At the PBEsol on HSE06 bands + SOC level, BaCa2PBi [P4mm, No. 99] shows a direction-averaged μ_e at room temperature of 187.0 cm2/V·s, an electron mobility in the ab plane at room temperature of 201.7 cm2/V·s, a c-axis electron mobility at room temperature of 157.5 cm2/V·s, a μ_h (300 K, directional average) of 21.79 cm2/V·s, a 300 K ab-plane hole mobility μ_h of 30.92 cm2/V·s and a hole mobility along the c axis at room temperature of 3.516 cm2/V·s.

At the r²SCAN level, KSbO2 [C2/c, No. 15] shows a cell volume per atom of 18.8 Å3/atom.

According to r²SCAN+D3(BJ)-ATM, Na2HfF6 [P-62m, No. 189] has a wavenumber of the lowest-lying optical phonon at the Brillouin zone centre (negative if imaginary) of 68.17 cm⁻¹, a relative permittivity ε_r (electronic contribution, averaged over directions) of 2.288, a directionally averaged long-wavelength refractive index of 1.513 and a n_e − n_o of 0.045.

At the r²SCAN level, Ba3SiSe4O [R3m, No. 160] shows an ω_max(Γ) of the simulation cell of 882.9 cm⁻¹.

At the HSE level, Au4In7Cu [P-43m, No. 215] shows an average DOS within approximately ±0.4 eV of the Fermi level of 0.335 states/eV per atom.

At the PET-OMAD-S (machine-learned potential) level, WPt [P4/nmm, No. 129] shows an enthalpy of formation of -0.18 eV atom⁻¹.

According to r²SCAN+D3(BJ), CaMgScWO6 [Cm, No. 8] has an average DOS within approximately ±0.2 eV of the Fermi level of 0.437 states/eV per atom.

According to r²SCAN, LaYSn2 [Amm2, No. 38] has a computed bandgap energy of 0.00 eV.